Cu3AsS4 in #215, Li-on-As substitution, substitution level 1/8 | HSE12s | density of states within about 0.4 eV of the Fermi level 0.331 states/eV per atom
ZrNiGe in #129, Bi-on-Ge substitution, substitution level 1/8 | rMS-RPBEl | density of states within about 0.4 eV of the Fermi level 0.566 states/eV per atom
SrCu in Pnma, La substituting for Sr (7-fold site), 1 in 16 | HSE06 | density of states within about 0.4 eV of the Fermi level 0.509 states/eV per atom
Ti2Al2Hf2C5 in #166, O-on-C substitution (5-fold site), substitution level 1/15 | HSE03 | density of states within about 0.4 eV of the Fermi level 0.281 states/eV per atom
Rh2Pt in #62, neutral antisite Rh on the Pt sublattice, supercell size: 24 atoms | HSE06 | density of states within about 0.4 eV of the Fermi level 1.087 states/eV per atom
RhAl3 in #194 | r²SCAN | density of states within about 0.4 eV of the Fermi level 0.189 states/eV per atom
Si4C3Ge in Pmm2 | r²SCAN | density of states within about 0.4 eV of the Fermi level 0.094 states/eV per atom
MAX-phase Ti2AlN, Li-on-Al substitution, substitution level 1/8 | r2SCAN+SOC | density of states within about 0.4 eV of the Fermi level 0.467 states/eV per atom
Pd5HgP in #123, Au-on-Hg substitution, substitution level 1/4 | PBEsol | density of states within about 0.4 eV of the Fermi level 0.463 states/eV per atom
TaFe2Sn in #225, neutral missing Fe atom, supercell size: 32 atoms | MS1 (remark: not the ground state; doubtful: the cells may be in different spin or electronic states, so their differences needn't come from the stated change) | density of states within about 0.4 eV of the Fermi level 0.694 states/eV per atom | spin polarisation near the Fermi level -11.43 % | net spin moment of the cell 12 μB | largest spin moment on one atom 1.530 μB
Ca2Cu3NiAs4 in #115 | r²SCAN | density of states within about 0.4 eV of the Fermi level 0.382 states/eV per atom
Y2Rh3PdGa4 in #21, La-on-Y substitution, substitution level 1/6 | optB88-vdW | density of states within about 0.4 eV of the Fermi level 0.558 states/eV per atom
LaIr4Se8 in R-3m, I substituting for Se (site 1 of 2), 1 in 16 | r²SCAN | density of states within about 0.4 eV of the Fermi level 0.279 states/eV per atom
Pt6CuIn in #123 | optB88-vdW (remark: doubtful: the average over energy may be far from the value at the Fermi level itself, and can even change the other way) | density of states within about 0.4 eV of the Fermi level 0.835 states/eV per atom
MgAg2Sn in #123, neutral C interstitial defect, supercell size: 32 atoms | HSE06 | density of states within about 0.4 eV of the Fermi level 0.268 states/eV per atom
Y2TiPd9 in #123, neutral antisite Pd on the Y sublattice, supercell size: 24 atoms | PBEsol | density of states within about 0.4 eV of the Fermi level 0.658 states/eV per atom
InCr3VTe8 in #160, neutral missing Te atom (next to 3 Cr), supercell size: 26 atoms | r2SCAN+rVV10 | density of states within about 0.4 eV of the Fermi level 0.317 states/eV per atom | spin polarisation near the Fermi level 85.82 % | net spin moment of the cell 21.98 μB | largest spin moment on one atom 3.535 μB
La5Ru2Zn in #69, neutral N interstitial defect, supercell size: 32 atoms | HSE06 | density of states within about 0.4 eV of the Fermi level 0.678 states/eV per atom
Cu6InSi in #25, neutral H interstitial defect, supercell size: 32 atoms | PBEsol | density of states within about 0.4 eV of the Fermi level 0.268 states/eV per atom
BaNb6ZnO9 in #24, far configuration | BEEF-vdW | density of states within about 0.4 eV of the Fermi level 0.361 states/eV per atom
Zr3S3Se2Te in #156, P-on-Se substitution (site 2 of 2), 12.5% P-doped | HISS | density of states within about 0.4 eV of the Fermi level 0.057 states/eV per atom
ordered Zr0.5Ti0.5Se2 in #10, Na-on-Ti substitution, 25% Na-doped | LDA | density of states within about 0.4 eV of the Fermi level 0.417 states/eV per atom
Ni5O8 in #166, neutral interstitial O, supercell size: 26 atoms | r²SCAN | density of states within about 0.4 eV of the Fermi level 0.203 states/eV per atom | spin polarisation near the Fermi level 67.08 % | net spin moment of the cell 8 μB | largest spin moment on one atom 1.674 μB
SrAgSi in #194 | MS-PBEl | density of states within about 0.4 eV of the Fermi level 0.635 states/eV per atom
TiIr4Zn2Ga in #123, neutral antisite Ti on the Ir sublattice, supercell size: 32 atoms | r2SCAN+SOC | density of states within about 0.4 eV of the Fermi level 0.281 states/eV per atom
Ta6VRu in I4/mmm, Fe substituting for Ru, 1 in 4 | HSE06 | density of states within about 0.4 eV of the Fermi level 0.782 states/eV per atom
CaAlF6 in #225, neutral antisite Ca on the Al sublattice, supercell size: 32 atoms | vdW-DF-cx | density of states within about 0.4 eV of the Fermi level 1.237 states/eV per atom
Hf4TiV2N7 in R3m, Nb substituting for Hf (site 4 of 4), 25% Nb | r²SCAN (remark: not the ground state; doubtful) | density of states within about 0.4 eV of the Fermi level 0.470 states/eV per atom
Sc4CSeS2 in #139 | HSE06 | density of states within about 0.4 eV of the Fermi level 0.299 states/eV per atom | shear modulus (Hill average) 77.33 GPa | Young's modulus (Hill average) 187.2 GPa | elastic constant C11 260.1 GPa | elastic constant C12 35.50 GPa | elastic constant C13 37.86 GPa
Y4CuSeS2 in #10, Te-on-Se substitution, substitution level 1/4 | PBEsol | density of states within about 0.4 eV of the Fermi level 0.523 states/eV per atom
CoSi4 in I4/mmm, In substituting for Si, 1 in 20 | r2SCAN+SOC | density of states within about 0.4 eV of the Fermi level 0.259 states/eV per atom
SrInBi2 in #123, neutral interstitial In, supercell size: 32 atoms | r2SCAN+D4 | density of states within about 0.4 eV of the Fermi level 0.429 states/eV per atom